DFT results

We ran PBEsol on a V_{Zn}× center in NiZn₂Al₆ in P31m (27-atom simulation cell) and found that its DOS near E_F (about ±0.4 eV) is 0.375 states/eV per atom.